Simulation summary

the gas-phase reaction As(NHtBu)3 → As(NH2)(NHtBu)2 + Me2C=CH2; ωB97M-V//PBE0-D3(BJ) (remark: not checked against measurements); activation enthalpy at 298 K (one step): 278.9 kJ/mol; Gibbs energy of activation at 298 K and 1 bar (one step): 277 kJ/mol; Gibbs energy of activation at 500 K and 1 bar (one step): 276 kJ/mol; Gibbs energy of activation at 700 K and 1 bar (one step): 275 kJ/mol
ion-pair production in the gas phase (e + SnF₄(CO) → SnF₃(CO)⁺ + F⁻ + e); B2GP-PLYP-D3(BJ)//ωB97X-D3(BJ) (remark: not checked against measurements); thermochemical threshold energy at 0 K: 10.07 eV
H penetration into Ru(0001), H areal density 1.7 nm⁻², initial state: most stable subsurface site ≤ 2.15 Å deep, final state: most stable site 2.15–4.3 Å deep, no tunneling; rev-vdW-DF2 + harmonic transition-state theory; log10 of the rate constant in s⁻¹ (200 °C): 6.1; log10 of the rate constant in s⁻¹ (300 °C): 7.3; log10 of the rate constant in s⁻¹ (400 °C): 8.2
Pca2_1 HfO₂ (001) slab in vacuum (6 cation layers), polar axis c, 1×2 cell, with 2 × (OH⁻ added on the positive face and H⁺ added on the negative face), doped with 1 Al for Hf and 1 interstitial H per 52 Å² cell, dopants in the outermost cation layer at the polarization's positive face; r2SCAN+rVV10 (remark: not checked against measurements; sensitive to the arrangement of H; the k-mesh can miss a band edge); ionisation energy (polarization's positive face): 6.66 eV; ionisation energy (polarization's negative face): 5.88 eV; electron affinity (polarization's positive face): 2.42 eV; electron affinity (polarization's negative face): 1.64 eV; theoretical band gap (counting any surface states): 4.24 eV
OsAl (No. 221), interstitial F (Fᵢ) diffusion; r2SCAN+rVV10 + harmonic transition-state theory on rescaled r2SCAN geometries and vibrations (remark: not checked against measurements; most of the impurity would be trapped at vacancies, so a measured diffusivity would be lower); log10 of the diffusivity in m²/s (100 °C): -12.9; log10 of the diffusivity in m²/s (400 °C): -10.3; log10 of the diffusivity in m²/s (800 °C): -9.1; activation energy of diffusion (Arrhenius slope at 400 °C): 0.43 eV; log10 of the diffusion prefactor D0 in m²/s (400 °C): -7.1
Si(111) with all top-layer Si atoms singly H-terminated, reaction Si-H* + AlCl3 → Si-AlCl2* + HCl (ligand exchange on a hydrogen-ended surface), calculated in a cell of 1.15 square nanometers; transition-state theory on r2SCAN+rVV10 (remark: not checked against measurements); log10 of the rate constant of crossing the barrier in s⁻¹ (from the adsorbed state, 300 °C): -0.2; log10 of the rate constant of crossing the barrier in s⁻¹ (from the adsorbed state, 400 °C): 1.7
gaseous Si(NEtMe)(OMe)3; PBE0-D3(BJ); dipole moment: 0.83 D; HOMO energy: -6.37 eV; theoretical HOMO-LUMO gap: 6.19 eV; zero-point energy: 631.4 kJ/mol; standard entropy at 298 K: 537 J/(mol K); harmonic wavenumber of the strongest infrared band: 1144 cm-1
Co (cobalt) (No. 225), C–vacancy complex, FM state, C 5-fold coordinated to Co; r2SCAN on rescaled RPBE geometries (remark: not checked against measurements; this functional tends to overestimate metals' moments); binding energy of interstitial C to the vacancy (positive if they attract, without zero-point energy): 0.35 eV; binding energy of interstitial C to the vacancy (positive if they attract, with zero-point energy from RPBE): 0.36 eV
SiHI₂(a) → SiI₂(a) + H(a) on the Si-terminated (111) face of CoSi₂; optB88-vdW//rev-vdW-DF2 (remark: the same calculation in rev-vdW-DF2 missed its lab check); activation barrier from the adsorbed reactant: 0.37 eV
AbA CaC AbA CaC AbA stacking polytype of 5-layer MoSe₂, sites labeled bottom to top, uppercase for anions and lowercase for cations; rev-vdW-DF2 with spin-orbit coupling (remark: not checked against measurements); mean electrostatic potential at layer 2's atoms minus layer 1's (from the bottom): 61.1 mV; mean electrostatic potential at layer 3's atoms minus layer 2's (from the bottom): -49.8 mV; mean electrostatic potential at layer 4's atoms minus layer 3's (from the bottom): 49.8 mV; mean electrostatic potential at layer 5's atoms minus layer 4's (from the bottom): -61.1 mV
gas-phase reaction BiH2(NCO) → BiH + HNCO; ωB97M(2)//PBE0-D3(BJ) (remark: not checked against measurements; the products need a change of spin); activation enthalpy at 298 K (one step): 156.5 kJ/mol
VSi₂ (vanadium disilicide) (No. 180), freestanding 0.46-nm-diameter nanowire oriented along the [2-1-10] direction, modeled as a periodic V₂Si₄ cell of 6 atoms; RPBE on rescaled r2SCAN geometries (remark: its moments gain little, and may vanish with more k-points); density of states at the Fermi level (broadened, with the Fermi level inside its gap): 0.0102 states/(eV atom)